First-principles data

- BeNi2Si [P4/mmm]: HSE12s calculated band gap Eg 0.00 eV
- CaAgAsS4 [I-4], I-4 order with 100% unlike pairs: B1WC (remark: doubtful: the cells may differ in a second way, such as a distortion that only some of them made, so their differences needn't come from the stated change) calculated band gap Eg 3.00 eV